DFT results

Calculations on MgMnZn₄ in F4̄3m with r2SCAN meta-GGA yield a perceptual lightness L* of 84, an a* of 0.00, a b* of 1 and a C* of 1.
With r2SCAN meta-GGA, we obtain for TcP₄ in Pbca a first-neighbor distance r(P–P) of 2.18 Å and a Tc–P nearest-neighbor distance of 2.34 Å.
Calculations on ZrCu₂ in P6/mmm with r2SCAN meta-GGA yield a compression modulus of 132 GPa.
With r2SCAN meta-GGA, we obtain for LaAgZn₂Al in Imm2 a Zn–Al nearest-neighbor distance of 2.48 Å, an Ag–Al nearest-neighbor distance of 2.59 Å, a first-neighbor distance r(Zn–Zn) of 2.60 Å and a La–Ag nearest-neighbor distance of 3.38 Å.
Calculations on Rb₃LaSc₂Te₆ in C2/m with r²SCAN+rVV10 yield an enthalpy of formation of -1.5 eV per atom.
With r2SCAN meta-GGA, we obtain for LaTi₂Ni₂ in I4/mmm a n(Ni 3d) per atom summed over filled states of 8.8 and an EF-referenced center of mass of the occupied Ni 3d partial DOS of -2.64 eV.
With r2SCAN meta-GGA, we obtain for Rh₂VGe in Cmcm a resistivity–mean free path product along the worst axis of 37.8 ×10⁻¹⁶ Ω m².
Calculations on MoCrCo₂ in Fm3̄m with r2SCAN meta-GGA yield a Curie temperature TC of 785 K, a magnetic transition temperature (MFA) of 1100 K, a TCW of 1100 K and a spin-wave bandwidth of 418 meV.